We ran r2SCAN on tetragonal La2Zn3GaGe4 (P-4m2) and found that its states at the Fermi level per eV per atom of its element (La 5d) is 0.43, its states at the Fermi level per eV per atom of its element (La 4f) is 0.16, its states at the Fermi level per eV per atom of its element (Zn 3d) is 0.010, its states at the Fermi level per eV per atom of its element (Ga 4s) is 0.083, its states at the Fermi level per eV per atom of its element (Ga 4p) is 0.22 and its states at the Fermi level per eV per atom of its element (Ge 4s) is 0.045.